Within r²SCAN+rVV10, SiMe3(NMe2) adsorbed on Si(100)-(2×1), with one F on each dimer atom (intact molecule, surface coverage 0.85 nm^-2) is found to have a deformation energy of the surface of 1.81 eV, a deformation energy of the adsorbate of 0.50 eV, an interaction energy of the deformed adsorbate and surface of -2.93 eV and a nonlocal dispersion term of the adsorption energy of -0.58 eV.

WF6 on pristine freestanding graphene (intact molecule, surface coverage 0.77 nm^-2) was studied in r²SCAN+rVV10, where its deformation energy of the surface equals 0.00 eV, its deformation energy of the adsorbate equals 0.01 eV, its interaction energy of the deformed adsorbate and surface equals -0.35 eV and its nonlocal dispersion term of the adsorption energy equals -0.20 eV.

HCl on InP(100)-(2×2) whose top layer is P dimers, each capped by one H (intact molecule, surface coverage 0.72 nm^-2) was studied in r²SCAN+rVV10, where its deformation energy of the surface equals 0.02 eV, its deformation energy of the adsorbate equals 0.03 eV, its interaction energy of the deformed adsorbate and surface equals -0.46 eV, its nonlocal dispersion term of the adsorption energy equals -0.13 eV, its zero-point energy change on adsorption equals 0.03 eV and its highest harmonic wavenumber of the adsorbate equals 2282 cm-1.

Within r²SCAN+rVV10, ZrCl4 on clean Si0.5Ge0.5(100), p(2×2) reconstruction with asymmetric (buckled) dimers (intact molecule, surface coverage 0.82 nm^-2) (remark: one random arrangement of the alloy) is found to have a deformation energy of the surface of 0.52 eV, a deformation energy of the adsorbate of 1.68 eV, an interaction energy of the deformed adsorbate and surface of -3.81 eV, a nonlocal dispersion term of the adsorption energy of -0.42 eV, a zero-point energy change on adsorption of 0.02 eV and a highest harmonic wavenumber of the adsorbate of 384 cm-1.

Hf(OEt)4 adsorbed on α-cristobalite SiO2(101) with 4.9 single silanols per nm² (intact molecule, surface coverage 0.61 nm^-2) was studied in r²SCAN+rVV10 (remark: at best metastable, as a reacted form is lower in r2SCAN+rVV10), where its deformation energy of the surface equals 0.25 eV, its deformation energy of the adsorbate equals 0.48 eV, its interaction energy of the deformed adsorbate and surface equals -2.27 eV and its nonlocal dispersion term of the adsorption energy equals -0.63 eV.

Within r²SCAN+rVV10, HI adsorbed on fluorinated α-Al2O3(0001), with 15.3 bridging F per nm² (coverage 0.73 per nm², intact) is found to have a deformation energy of the surface of 0.00 eV, a deformation energy of the adsorbate of 0.00 eV, an interaction energy of the deformed adsorbate and surface of -0.16 eV, a nonlocal dispersion term of the adsorption energy of -0.12 eV, a zero-point energy change on adsorption of 0.02 eV and a highest harmonic wavenumber of the adsorbate of 2323 cm-1.

Within r²SCAN+rVV10, N2O/Cu(111), clean surface (intact molecule, surface coverage 1.14 nm^-2) (remark: at best metastable, as a reacted form is lower in r2SCAN+rVV10) is found to have a deformation energy of the surface of 0.00 eV, a deformation energy of the adsorbate of 0.00 eV, an interaction energy of the deformed adsorbate and surface of -0.23 eV, a nonlocal dispersion term of the adsorption energy of -0.15 eV, a zero-point energy change on adsorption of 0.00 eV and a highest harmonic wavenumber of the adsorbate of 2318 cm-1.

HfCp2Cl2 adsorbed on bare Co(0001) (coverage 1.19 per nm², intact) was studied in r²SCAN+rVV10, where its deformation energy of the surface equals 0.18 eV, its deformation energy of the adsorbate equals 1.38 eV, its interaction energy of the deformed adsorbate and surface equals -3.16 eV and its nonlocal dispersion term of the adsorption energy equals -1.08 eV.

Within r²SCAN+rVV10, trifluoroacetylacetone (enol) adsorbed on hydroxylated monoclinic HfO2(-111), with 2.3 terminal OH and 2.3 bridging OH per nm² (intact molecule, surface coverage 0.76 nm^-2) (remark: at best metastable, as a reacted form is lower in r2SCAN+rVV10) is found to have a deformation energy of the surface of 1.37 eV, a deformation energy of the adsorbate of 1.74 eV, an interaction energy of the deformed adsorbate and surface of -4.57 eV and a nonlocal dispersion term of the adsorption energy of -0.55 eV.

Cl/monolayer WS2 (freestanding) (at an adsorbate coverage of 0.72 per square nanometre) was studied in r²SCAN+rVV10, where its deformation energy of the surface equals 0.02 eV, its interaction energy of the deformed adsorbate and surface equals -0.83 eV, its nonlocal dispersion term of the adsorption energy equals -0.12 eV, its zero-point energy change on adsorption equals 0.01 eV and its highest harmonic wavenumber of the adsorbate equals 144 cm-1.

Within r²SCAN+rVV10, imidazole adsorbed on TiN(111), with a full layer of O in the places of the next N, and H on one O in three (intact molecule, surface coverage 1.08 nm^-2) (remark: an idealized termination) is found to have a deformation energy of the surface of 0.14 eV, a deformation energy of the adsorbate of 0.02 eV, an interaction energy of the deformed adsorbate and surface of -0.95 eV and a nonlocal dispersion term of the adsorption energy of -0.29 eV.

Within r²SCAN+rVV10, WCl6 adsorbed on bare anatase TiO2(101) (coverage 0.86 per nm², intact) (remark: at best metastable, as a reacted form is lower in r2SCAN+rVV10) is found to have a deformation energy of the surface of 0.04 eV, a deformation energy of the adsorbate of 0.04 eV, an interaction energy of the deformed adsorbate and surface of -0.87 eV and a nonlocal dispersion term of the adsorption energy of -0.47 eV.

3-hexyne adsorbed on β-Si3N4(0001) with 6.0 F and 6.0 NH per nm² (intact molecule, surface coverage 0.67 nm^-2) was studied in r²SCAN+rVV10, where its deformation energy of the surface equals 0.01 eV, its deformation energy of the adsorbate equals 0.01 eV, its interaction energy of the deformed adsorbate and surface equals -0.57 eV and its nonlocal dispersion term of the adsorption energy equals -0.37 eV.

Within r²SCAN+rVV10, (2,4-dimethylpentadienyl)(ethylcyclopentadienyl)ruthenium adsorbed on Ru(0001), with a quarter layer of O in hcp hollows (2×2) (intact molecule, surface coverage 0.99 nm^-2) is found to have a deformation energy of the surface of 0.08 eV, a deformation energy of the adsorbate of 0.92 eV, an interaction energy of the deformed adsorbate and surface of -2.54 eV and a nonlocal dispersion term of the adsorption energy of -1.03 eV.

atomic hydrogen adsorbate on unpassivated NiO(100) (at an adsorbate coverage of 0.73 per square nanometre) was studied in r²SCAN+rVV10 (remark: no Hubbard U), where its deformation energy of the surface equals 0.04 eV, its interaction energy of the deformed adsorbate and surface equals -1.62 eV, its nonlocal dispersion term of the adsorption energy equals -0.04 eV, its zero-point energy change on adsorption equals 0.21 eV and its highest harmonic wavenumber of the adsorbate equals 1992 cm-1.

SiH2/Rh(111), clean surface (intact molecule, surface coverage 1.01 nm^-2) was studied in r²SCAN+rVV10 (remark: partly dissociated, with a bond stretched by over 18%; at best metastable, as a reacted form is lower in r2SCAN+rVV10), where its deformation energy of the surface equals 0.21 eV, its deformation energy of the adsorbate equals 0.98 eV, its interaction energy of the deformed adsorbate and surface equals -5.98 eV, its nonlocal dispersion term of the adsorption energy equals -0.27 eV, its zero-point energy change on adsorption equals 0.05 eV and its highest harmonic wavenumber of the adsorbate equals 1725 cm-1.